Calculated properties

Q: What does TM give for S(Se) (next to 3 Cd and 1 Zn) in Cd3ZnSe2Te2 in No. 6 (substituted fraction x = 1/8) (remark: doubtful: it includes the strain energy of another functional's geometry)?
A: The substitutional energy is -0.12 eV.

Task: estimate the GGA-PBEsol result for ordered Sc0.75Al0.25N in No. 47.
Answer: calculated electronic gap between occupied and empty levels 0.199 eV

Task: estimate the r²SCAN result for Si substituting for Cu in B2 PdCu in Pm-3m (12.5% Si).
Answer: density of states N(E) averaged over approximately E_F ± 0.4 eV 0.275 states/eV per atom

Task: estimate the SCAN+rVV10 result for In(Al) (site 3 of 4) in Ga3Al4As2Sb5 in No. 1 (substituted fraction x = 1/8) (remark: doubtful: it includes the strain energy of another functional's geometry).
Answer: substitutional energy 0.30 eV

Task: estimate the HSE result for RbNaPtC6N6 in No. 149.
Answer: calculated energy gap 7.10 eV

Q: What does GGA-PBEsol give for ZrTiMoPd in No. 216?
A: The mean atomic volume is 16.5 Å³ per atom.

Task: estimate the WC result for dihafnium silicide in No. 140.
Answer: density of states N(E) averaged over approximately E_F ± 0.4 eV 0.469 states/eV per atom

Task: estimate the r2SCAN+SOC result for a neutral V-on-Rh antisite in V7Rh in Im-3m (32-atom cell, Rh-rich).
Answer: defect formation enthalpy ΔH_f 1.52 eV